Computed values

compound; system; theory; shortest distance from the molecule's H to the surface's Mo [Å]; elongation of the molecule's most stretched H-H bond on adsorption [%]; net Bader charge of the adsorbed molecule [e]
pristine Mo(110); "H2 adsorbed on a full inhibitor layer of butanoic acid (bound by nPrCOOH → C4H7O* + O* + ½ H2; 3.9 per nm²), 1.54 nm² supercell"; r2SCAN+rVV10; 1.83; 19; -0.14